amorphous InGaO_x (In/Ga = 1/1), Ga atom (neighbours O at 1.80, 1.83, 1.84 and 2.00 Å; nearest metal Ga at 2.77 Å; 2.45 Å from the defect) at an O vacancy (charge +2; the missing O was bonded to 1 In and 2 Ga; nearest metals In at 2.2 Å, Ga at 2.4 Å, Ga at 2.8 Å, In at 2.9 Å and In at 3.4 Å) | LAK ΔSCF on r2SCAN geometries (remark: not checked against measurements; a learned potential made the glass; includes a lasting rearrangement of the glass; without the cell's charged background, about 0.2 eV higher per unit of positive charge) | core-level Ga 2p binding-energy shift (relative to its element's mean in the defect-free film): 0.39 eV
hydroxylated α-cristobalite SiO2(101) (single silanols, 4.9 OH/nm²), band of the symmetric C-H stretch of CH3 bonded to N (2 modes per cell) at the reacting site after the step O-HfCl3* + Me2NNH2 → O-HfCl2(NHNMe2)* + HCl (earlier: HfCl4 binds at O-H and loses Cl as HCl), lateral cell size 1.6 nm² | PBEsol (remark: the product may have lower forms) | mean length of the stretching bonds: 1.107 Å